Calculated properties

## monoclinic Ga3Ag5Mg2 [C2/c], (210) facet
r²SCAN results
E_vac − EF: 4.19 eV